Simulation summary

Q: What does r²SCAN give for Au-197 Mossbauer data on Au2CaSc in P4/mmm?
A: The nuclear quadrupole splitting of Au is -0.57 mm/s, the Au-site V_zz is -5.35 ×10²¹ V/m² and the Au-site field-gradient asymmetry parameter is 0.00.

Q: What does r2SCAN+rVV10 give for Au-197 Mossbauer data on AuBr2CsI2 in P2_1/c?
A: The nuclear quadrupole splitting of Au is 0.83 mm/s, the Au-site V_zz is 7.75 ×10²¹ V/m² and the Au-site field-gradient asymmetry parameter is 0.30.

Task: estimate the r²SCAN result for Ir-193 Mossbauer data on Ba2Ir2Sn in C2/c.
Answer: nuclear quadrupole splitting of Ir 1.53 mm/s, Ir-site V_zz 9.58 ×10²¹ V/m² and Ir-site field-gradient asymmetry parameter 0.45

Q: What does r2SCAN+rVV10 give for Au-197 Mossbauer data on AuSe3SnY in Pnma?
A: The nuclear quadrupole splitting of Au is -3.65 mm/s, the Au-site V_zz is -33.9 ×10²¹ V/m² and the Au-site field-gradient asymmetry parameter is 0.29.

Task: estimate the r²SCAN result for Ir-193 Mossbauer data on Ge4Ir2Ni in C2/m.
Answer: nuclear quadrupole splitting of Ir 2.26 mm/s, Ir-site V_zz 14.1 ×10²¹ V/m² and Ir-site field-gradient asymmetry parameter 0.52

Task: estimate the r²SCAN result for the 197Au Mössbauer spectrum of NiPd5Au2 in Pbam.
Answer: nuclear quadrupole splitting of Au -0.44 mm/s, Au-site V_zz -4.14 ×10²¹ V/m² and Au-site field-gradient asymmetry parameter 0.09

Task: estimate the r²SCAN result for Ir-193 Mossbauer data on Ir2MgV in P4/mmm.
Answer: nuclear quadrupole splitting of Ir 2.99 mm/s, Ir-site V_zz 19.4 ×10²¹ V/m² and Ir-site field-gradient asymmetry parameter 0.00

Q: What does r²SCAN give for Au-197 Mossbauer data on Au2LaRh in I4/mmm?
A: The nuclear quadrupole splitting of Au is 1.44 mm/s, the Au-site V_zz is 13.6 ×10²¹ V/m² and the Au-site field-gradient asymmetry parameter is 0.00.

Task: estimate the r²SCAN result for Ir-193 Mossbauer data on Ba2FeIr3O12 in R-3m.
Answer: nuclear quadrupole splitting of Ir -3.73 mm/s, Ir-site V_zz -22.4 ×10²¹ V/m² and Ir-site field-gradient asymmetry parameter 0.71

Q: What does r2SCAN+rVV10 give for the 197Au Mössbauer spectrum of CsCdAuS2 in Cmme?
A: The nuclear quadrupole splitting of Au is -5.85 mm/s, the Au-site V_zz is -53.7 ×10²¹ V/m² and the Au-site field-gradient asymmetry parameter is 0.41.

Q: What does r²SCAN give for Ir-193 Mossbauer data on IrLa2Rh3Si4 in P-4m2?
A: The nuclear quadrupole splitting of Ir is 1.10 mm/s, the Ir-site V_zz is 7.13 ×10²¹ V/m² and the Ir-site field-gradient asymmetry parameter is 0.00.

Q: What does r²SCAN give for Ir-193 Mossbauer data on Co3Ir in Imm2?
A: The nuclear quadrupole splitting of Ir is -0.77 mm/s, the Ir-site V_zz is -4.88 ×10²¹ V/m² and the Ir-site field-gradient asymmetry parameter is 0.43.

Task: estimate the r²SCAN result for the 193Ir Mössbauer spectrum of Rh6Ir2Zn in C2/m.
Answer: nuclear quadrupole splitting of Ir -0.83 mm/s, Ir-site V_zz -5.21 ×10²¹ V/m² and Ir-site field-gradient asymmetry parameter 0.42

Q: What does r²SCAN give for Ir-193 Mossbauer data on IrMoZn2 in P4mm?
A: The nuclear quadrupole splitting of Ir is 0.14 mm/s, the Ir-site V_zz is 0.89 ×10²¹ V/m² and the Ir-site field-gradient asymmetry parameter is 0.00.

Task: estimate the r²SCAN result for Ir-193 Mossbauer data on FeGaIr2 in P4/mmm.
Answer: nuclear quadrupole splitting of Ir -0.38 mm/s, Ir-site V_zz -2.46 ×10²¹ V/m² and Ir-site field-gradient asymmetry parameter 0.00

Q: What does r²SCAN give for Au-197 Mossbauer data on Al7Au2Ca3 in R-3m?
A: The nuclear quadrupole splitting of Au is -1.68 mm/s, the Au-site V_zz is -15.8 ×10²¹ V/m² and the Au-site field-gradient asymmetry parameter is 0.00.

Q: What does r²SCAN give for Ir-193 Mossbauer data on IrKO6Sr3 in R-3c?
A: The nuclear quadrupole splitting of Ir is -5.71 mm/s, the Ir-site V_zz is -37.0 ×10²¹ V/m² and the Ir-site field-gradient asymmetry parameter is 0.00.

Q: What does r²SCAN give for the 197Au Mössbauer spectrum of Sc2AgAu in P4/mmm?
A: The nuclear quadrupole splitting of Au is -0.59 mm/s, the Au-site V_zz is -5.60 ×10²¹ V/m² and the Au-site field-gradient asymmetry parameter is 0.00.

Q: What does r²SCAN give for Ir-193 Mossbauer data on Ir2Ni8Rh in C2/m?
A: The nuclear quadrupole splitting of Ir is -0.15 mm/s, the Ir-site V_zz is -0.92 ×10²¹ V/m² and the Ir-site field-gradient asymmetry parameter is 0.72.

Task: estimate the r²SCAN result for Au-197 Mossbauer data on AuBaIn6 in P4/mmm.
Answer: nuclear quadrupole splitting of Au 0.47 mm/s, Au-site V_zz 4.43 ×10²¹ V/m² and Au-site field-gradient asymmetry parameter 0.00

Task: estimate the r²SCAN result for Ir-193 Mossbauer data on IrPdPtRu in P4mm.
Answer: nuclear quadrupole splitting of Ir 0.06 mm/s, Ir-site V_zz 0.36 ×10²¹ V/m² and Ir-site field-gradient asymmetry parameter 0.00

Task: estimate the r²SCAN result for Ir-193 Mossbauer data on IrLa4Sn8 in Pmm2.
Answer: nuclear quadrupole splitting of Ir 0.41 mm/s, Ir-site V_zz 2.44 ×10²¹ V/m² and Ir-site field-gradient asymmetry parameter 0.80

Q: What does r²SCAN give for Ir-193 Mossbauer data on Ge2HfIr2Li2Zr in P-4m2?
A: The nuclear quadrupole splitting of Ir is -0.03 mm/s, the Ir-site V_zz is -0.163 ×10²¹ V/m² and the Ir-site field-gradient asymmetry parameter is 0.68.

Task: estimate the r2SCAN+rVV10 result for the 193Ir Mössbauer spectrum of IrTe2Br in R3m.
Answer: nuclear quadrupole splitting of Ir 2.83 mm/s, Ir-site V_zz 18.3 ×10²¹ V/m² and Ir-site field-gradient asymmetry parameter 0.00

Task: estimate the r²SCAN result for Ir-193 Mossbauer data on HfIrPtZn in I-4m2.
Answer: nuclear quadrupole splitting of Ir 1.24 mm/s, Ir-site V_zz 8.04 ×10²¹ V/m² and Ir-site field-gradient asymmetry parameter 0.00

Task: estimate the r²SCAN result for the 197Au Mössbauer spectrum of La3Ag9Au2 in Immm.
Answer: nuclear quadrupole splitting of Au 1.75 mm/s, Au-site V_zz 16.5 ×10²¹ V/m² and Au-site field-gradient asymmetry parameter 0.02

Task: estimate the r²SCAN result for the 193Ir Mössbauer spectrum of SrCaIr4 in F-43m.
Answer: nuclear quadrupole splitting of Ir -2.82 mm/s, Ir-site V_zz -18.3 ×10²¹ V/m² and Ir-site field-gradient asymmetry parameter 0.00

Task: estimate the r2SCAN+rVV10 result for the 197Au Mössbauer spectrum of Cs2Au2SnS4 in Fddd.
Answer: nuclear quadrupole splitting of Au -5.82 mm/s, Au-site V_zz -53.8 ×10²¹ V/m² and Au-site field-gradient asymmetry parameter 0.35

Task: estimate the r²SCAN result for Au-197 Mossbauer data on AgAuMg in Cmcm.
Answer: nuclear quadrupole splitting of Au -1.34 mm/s, Au-site V_zz -11.1 ×10²¹ V/m² and Au-site field-gradient asymmetry parameter 0.97

Task: estimate the r²SCAN result for Ir-193 Mossbauer data on IrLaMg in Pnma.
Answer: nuclear quadrupole splitting of Ir -3.44 mm/s, Ir-site V_zz -22.0 ×10²¹ V/m² and Ir-site field-gradient asymmetry parameter 0.28

Task: estimate the r²SCAN result for Ir-193 Mossbauer data on H3IrSc in Cmcm.
Answer: nuclear quadrupole splitting of Ir 3.41 mm/s, Ir-site V_zz 22.1 ×10²¹ V/m² and Ir-site field-gradient asymmetry parameter 0.09

Task: estimate the r²SCAN result for Ir-193 Mossbauer data on As4IrLa2Pt3 in P-4m2.
Answer: nuclear quadrupole splitting of Ir -2.98 mm/s, Ir-site V_zz -19.3 ×10²¹ V/m² and Ir-site field-gradient asymmetry parameter 0.00